Task: estimate the r²SCAN+rVV10 with HSE06 band edges result for the bct Pa(110)/monoclinic Ga2O3(100) interface (remark: this method failed a lab check: a barrier's change between two metals on one substrate).
Answer: Schottky barrier to the conduction band -0.03 eV and Schottky barrier to the valence band 4.20 eV

Task: estimate the r²SCAN+rVV10 result for a hexagonal Cr2AlC(0001)/rhombohedral Sb2Te3(0001) stack (remark: this method failed a lab check: work of separation).
Answer: ideal work of separation 1.96 J m⁻²

Q: What does r²SCAN+rVV10 with HSE06 band edges give for a cubic VFeSb(110)/tetragonal BaSrTi2O6(100) [perovskite (110)] stack?
A: The VBO (VFeSb − BaSrTi2O6) is 2.78 eV and the CBO (VFeSb − BaSrTi2O6) is 0.92 eV.

Q: What does r²SCAN with HSE06 band edges give for the β-Ga2O3(100)/Pt3In interface (remark: this method failed its lab check)?
A: The Schottky barrier to the conduction band is 0.64 eV and the Schottky barrier to the valence band is 3.55 eV.